Computed values

At the TM level, Fe$_{5}$Al$_{2}$Si [Fmmm] shows a DOS near E$_{F}$ (about ±0.4 eV) of 0.584 states/eV per atom and a highest spin magnetic moment among all atomic sites of 2.077 μB. At the hybrid DFT (HSE06) level, a $\mathrm{W_{Sc}}$ center in Mg$_{6}$LaSc [P4/mmm] (1/4 substitution) shows a DOS near E$_{F}$ (about ±0.4 eV) of 0.482 states/eV per atom. According to hybrid DFT (HSE06), Nb$_{3}$MoCo$_{8}$ [P3m1] has a DOS near E$_{F}$ (about ±0.4 eV) of 0.492 states/eV per atom, a spin polarization around the Fermi energy of -5.81 % and a highest spin magnetic moment among all atomic sites of 2.220 μB. At the HSE06+D3(BJ) level, a $\mathrm{In_{Nb}}$ center in Ta$_{2}$NbMoSe$_{8}$ [P$\bar{6}$m2] (1/4 substitution) (remark: doubtful: the cells may differ in a second way, such as a distortion that only some of them made, so their differences needn't come from the stated change) shows a DOS near E$_{F}$ (about ±0.4 eV) of 0.304 states/eV per atom. At the DFT (PBEsol) level, tetragonal YC2 [I4/mmm] shows a DOS near E$_{F}$ (about ±0.4 eV) of 0.251 states/eV per atom. At the hybrid DFT (HSE06) level, Ba2ScPbO6 [Fm-3m] (remark: doubtful: the average over energy may be far from the value at the Fermi level itself, and can even change the other way) shows a DOS near E$_{F}$ (about ±0.4 eV) of 0.659 states/eV per atom. According to HSE06+D3(BJ), Na substituting for Nb (site 1 of 3) in 4H-NbSe2 [P-6m2] (1 in 16) (remark: doubtful: the cells may differ in a second way, such as a distortion that only some of them made, so their differences needn't come from the stated change) has a DOS near E$_{F}$ (about ±0.4 eV) of 0.459 states/eV per atom. According to r²SCAN+SOC, a neutral $\mathrm{Au_{Ga}}$ center in AuCu$_{5}$Ga$_{2}$ [I4/mmm] (calculated in a cell of 32 atoms) has a DOS near E$_{F}$ (about ±0.4 eV) of 0.292 states/eV per atom. According to hybrid DFT (HSE06), a $\mathrm{Ru_{Rh}}$ center in WRh$_{3}$ [P6$_{3}$/mmc] (1/18 substitution) has a DOS near E$_{F}$ (about ±0.4 eV) of 0.513 states/eV per atom. At the r²SCAN+SOC level, a neutral $\mathrm{Nb_{i}}$ center in TaNb$_{2}$MoS$_{8}$ [Pmm2] (calculated in a cell of 24 atoms) shows a DOS near E$_{F}$ (about ±0.4 eV) of 0.213 states/eV per atom. According to optB86b-vdW, a $\mathrm{P_{Sb}}$ center in Hf$_{10}$VSnSb$_{4}$ [C2] (1/8 substitution) has a DOS near E$_{F}$ (about ±0.4 eV) of 0.816 states/eV per atom. According to DFT (r2SCAN), a neutral Au vacancy (site 1 of 3) in Sr2Au4InSi3 [P-4m2] (30-atom cell) has a DOS near E$_{F}$ (about ±0.4 eV) of 0.382 states/eV per atom. At the SCAN level, a $\mathrm{Ag_{Rh}}$ center (site 2 of 3) in IrRh$_{5}$Pt$_{4}$ [P4/mmm] (Ag doping level: 20%) shows a DOS near E$_{F}$ (about ±0.4 eV) of 1.160 states/eV per atom. According to HSEsol, YOs2Si2 [I4/mmm] has a DOS near E$_{F}$ (about ±0.4 eV) of 0.428 states/eV per atom. At the DFT (r2SCAN) level, a $\mathrm{Nb_{V}}$ center (next to 6 Se) in Hf$_{3}$V$_{2}$Se$_{9}$Te [P3m1] (1/6 substitution) shows a DOS near E$_{F}$ (about ±0.4 eV) of 0.294 states/eV per atom, a spin polarization around the Fermi energy of 72.34 %, a net spin magnetisation per cell of 6.515 μB and a highest spin magnetic moment among all atomic sites of 1.720 μB. According to DFT (PBEsol), a $\mathrm{Ni_{Pd}}$ center in Sc$_{3}$Pd$_{2}$Zn$_{7}$ [C2/m] (1/6 substitution) has a DOS near E$_{F}$ (about ±0.4 eV) of 0.770 states/eV per atom. According to DFT (PBEsol), a neutral $\mathrm{V_{Ta}}$ center in Ta$_{2}$Pd$_{9}$Ga [P4/mmm] (calculated in a cell of 24 atoms) has a DOS near E$_{F}$ (about ±0.4 eV) of 0.534 states/eV per atom. At the hybrid DFT (HSE06) level, Nb$_{15}$Rh [Pm$\bar{3}$m] shows a DOS near E$_{F}$ (about ±0.4 eV) of 0.965 states/eV per atom. According to SOGGA11, a $\mathrm{Fe_{Co}}$ center (site 1 of 2) in Ti$_{3}$TaCo$_{8}$ [P$\bar{4}$m2] (Fe doping level: 12.5%) has a DOS near E$_{F}$ (about ±0.4 eV) of 1.429 states/eV per atom, a spin polarization around the Fermi energy of -5.30 %, a net spin magnetisation per cell of 1.579 μB and a highest spin magnetic moment among all atomic sites of 0.851 μB. According to HISS, hafnium nitride (HfN) [P6$_{3}$/mmc] has a DOS near E$_{F}$ (about ±0.4 eV) of 0.087 states/eV per atom. According to optPBE-vdW, a neutral $\mathrm{V_{Ba}}$ center (site 1 of 4) in Ba$_{8}$SrPt$_{4}$ [P$\bar{1}$] (calculated in a cell of 26 atoms) has a DOS near E$_{F}$ (about ±0.4 eV) of 0.732 states/eV per atom. According to hybrid DFT (HSE06), La$_{2}$Ni$_{3}$RhGe$_{4}$ [C222] has a DOS near E$_{F}$ (about ±0.4 eV) of 0.462 states/eV per atom. According to DFT (PBEsol), a neutral $\mathrm{V_{Ni}}$ center in SrPdNiSb$_{2}$ [P4/nmm] (calculated in a cell of 30 atoms) has a DOS near E$_{F}$ (about ±0.4 eV) of 0.541 states/eV per atom. At the hybrid DFT (HSE06) level, Mo substituting for V (next to 4 Al and 8 V) in V5Al3 [C2/m] (1 in 20) shows a DOS near E$_{F}$ (about ±0.4 eV) of 0.495 states/eV per atom. At the hybrid DFT (HSE06) level, a vanadium dopant on a tungsten site in TaWMoP$_{3}$ [R3] (1/4 substitution) shows a DOS near E$_{F}$ (about ±0.4 eV) of 0.391 states/eV per atom. According to DFT (r2SCAN), a neutral Ag-on-Ir antisite in IrAg2Zn5 [C2/m] (32-atom cell) has a DOS near E$_{F}$ (about ±0.4 eV) of 0.275 states/eV per atom. According to DFT (r2SCAN), a $\mathrm{I_{Te}}$ center (next to 3 Cu and 2 Ti) in a sheet of Cu$_{2}$TiTe$_{3}$ (I doping level: 16.7%) has a DOS near E$_{F}$ (about ±0.4 eV) of 0.572 states/eV per atom. According to DFT (r2SCAN), a neutral $\mathrm{V_{C}}$ center (next to 1 Nb and 5 Ta) in TiTa$_{3}$NbC$_{5}$ [Cm] (calculated in a cell of 30 atoms) has a DOS near E$_{F}$ (about ±0.4 eV) of 0.295 states/eV per atom. At the SCAN+rVV10 level, a $\mathrm{Ag_{Sn}}$ center in L12 Ni$_{3}$Sn (1/8 substitution) shows a DOS near E$_{F}$ (about ±0.4 eV) of 0.964 states/eV per atom. At the DFT (r2SCAN) level, a neutral $\mathrm{Yb_{Cu}}$ center in Yb$_{3}$Cu$_{4}$Si$_{4}$ [C2/m] (calculated in a cell of 33 atoms) (remark: doubtful: the average over energy may be far from the value at the Fermi level itself, and can even change the other way) shows a DOS near E$_{F}$ (about ±0.4 eV) of 3.312 states/eV per atom. At the WC+SOC level, a neutral $\mathrm{v_{Hf}}$ center (site 1 of 2) in VHfTaC$_{3}$ [P3m1] (calculated in a cell of 48 atoms) shows a DOS near E$_{F}$ (about ±0.4 eV) of 0.306 states/eV per atom. At the DFT (r2SCAN) level, a neutral $\mathrm{Ru_{Al}}$ center in La$_{6}$RuNi$_{4}$Al$_{3}$Sn [P$\bar{6}$m2] (calculated in a cell of 30 atoms) (remark: doubtful: the average over energy may be far from the value at the Fermi level itself, and can even change the other way) shows a DOS near E$_{F}$ (about ±0.4 eV) of 0.767 states/eV per atom.